| Formula | System | Method | Remark | Result |
|---|---|---|---|---|
| wurtzite BeO | Be-site vacancy, energetically preferred configuration in each charge state | DD-r2SCAN | not checked against measurements | relaxation volume (charge 0) 3.1 Å³; slope of the formation energy with tensile biaxial strain in the (001) plane (charge 0) -98 meV/%; slope of the formation energy with tensile strain under uniaxial stress along [100] (charge 0, minimum over orientations) -64 meV/%; slope of the formation energy with tensile strain under uniaxial stress along [100] (charge 0, maximum over orientations) -23 meV/% |
| alpha-Al2O3 | In at an interstitial site, at the lowest point of the migration energy curve | DFT-HSE06 | not checked against measurements | relaxation volume (charge +3, Fermi level at the valence band top) 23.0 Å³; relaxation volume (charge +3, Fermi level at the conduction band bottom) 47.6 Å³ |